θ-Al2O3 (C2/m), Hf on Al's site next to a vacancy of Al, charge -1, spin 1/2, on the Al site with 4 O at a mean 1.77 Å and the Al site with 6 O at a mean 1.93 Å, about Cs symmetry, nucleus: Al with 6 O at 1.80 to 2.08 Å, part of the defect, 6.32 Å from the atom with the most spin
functional: DD-PBE0 on HSE06 geometries
remark: the isotropic part lacks core polarization
isotropic ²⁷Al hyperfine coupling a: -0.01 MHz
axial ²⁷Al hyperfine coupling b (A∥ = a + 2b): 0.07 MHz

w-AlN, substitutional sulfur on the nitrogen site next to substitutional zirconium on the aluminum site (S<sub>N</sub>–Zr<sub>Al</sub>), charge +1, spin 1/2, about Cs symmetry, nucleus: Al with 4 N at 1.86 to 1.96 Å, 2.84 Å from the atom with the most spin
functional: DD-PBE0 on HSE06 geometries
remark: the isotropic part lacks core polarization
isotropic ²⁷Al hyperfine coupling a: 18.7 MHz
axial ²⁷Al hyperfine coupling b (A∥ = a + 2b): 0.43 MHz